DFT results

With HSE06 hybrid DFT, we obtain for aluminum incorporated on the silicon sublattice (AlSi) (site 1 of 3) in Y2Ir3Si5 in #15 (1 in 20) (remark: doubtful: it includes the strain energy of another functional's geometry) a ΔE_sub of 0.3 eV.

With r²SCAN+rVV10, we obtain for S substituting for P in SrGe2P2 in R-3m (1 in 14) a ΔE_sub of -0.4 eV.